Simulation summary

| Compound | Space group | Case | Theory | Remark | Result | experiment |
|---|---|---|---|---|---|---|
| InPd4Sr | F-43m, no. 216 | - | PBEsol | - | νH 0.356 | - |
| Fe2Ir | C2/m | (110) surface, 10.5 Å film | HISS | - | density of states within about 0.2 eV of the Fermi energy 0.271 states/eV per atom; spin polarisation near the Fermi level -1.14 %; largest single-site spin moment (m_max) 3.458 Bohr magnetons | - |
| WC-type ZrSe | P-6m2 | - | r2SCAN | - | polycrystalline shear modulus in the Voigt-Reuss-Hill approximation 78.73 GPa; Hill Young's modulus EH 195.4 GPa; elastic constant C11 188.3 GPa; elastic constant C12 77.31 GPa; elastic constant C13 91.52 GPa; elastic constant C33 248.1 GPa | - |
| SrAl2H2 | - | (11-20) film, about 14 Å thick, with F for the outermost H | r2SCAN | - | density of states within about 0.2 eV of the Fermi energy 0.218 states/eV per atom | - |
| CoMn3 | - | (0001) thin film, ~8 Å thick | r2SCAN | - | workfunction 5.1 eV | - |
| Ir2V6Ti3Zr | R3m, no. 160 | - | PBEsol | - | ΔHf -0.4 eV per atom | - |
| Ca4Zn2N2BiSb | Pm, no. 6 | - | r2SCAN | - | ΔHf -0.9 eV per atom | - |
| BiRhSr | P21/m, no. 11 | - | r2SCAN | - | cell volume per atom 30 A^3/atom | - |
| Au2Pd2Mo | P-3m1, no. 164 | (10-10) facet, film thickness 7.2 Å | vdW-DF3-opt2 | - | density of states within about 0.2 eV of the Fermi energy 0.789 states/eV per atom | - |
| Ni3C | R-3c, no. 167 | Ta_Ni center, x_Ta = 16.7% | PBEsol | doubtful: the average over energy may be far from the value at the Fermi level itself, and can even change the other way | density of states within about 0.4 eV of the Fermi energy 0.574 states/eV per atom | - |
| CaSrBa2Te4 | P2/m, no. 10 | Bi_Te center (next to 3 Ba, 2 Ca and 1 Sr), sublattice concentration 1/16 | HSEsol | - | calculated largest energy gap near the Fermi level 0.915 eV; calculated energy gap between occupied and unoccupied states 0.646 eV; net spin magnetisation per cell 1 Bohr magnetons; largest single-site spin moment (m_max) 0.488 Bohr magnetons | - |
| CuZr8 | I4/mmm, no. 139 | (001) facet, film thickness 4.2 Å | HSE06 | - | workfunction 3.6 eV | - |
| ScAuAg | P4/mmm | - | SevenNet-0 (machine-learned potential) | - | ΔHf -0.6 eV per atom | - |
| InAs | P42/mnm, no. 136 | (001) facet, film thickness 8.6 Å | mTASK | - | ionization potential (IP) 5.2 eV | InAs (F-43m): ionisation energy = 5.31 eV (photothreshold) |
| Ag8Cr | I4/mmm, no. 139 | - | PET-OMat-S (machine-learned potential) | - | ΔHf 0.1 eV per atom | - |
| CeNi2P2 | I4/mmm | neutral Ni-on-P antisite, 25-atom cell | PBEsol | doubtful: the average over energy may be far from the value at the Fermi level itself, and can even change the other way | density of states within about 0.4 eV of the Fermi energy 1.453 states/eV per atom | - |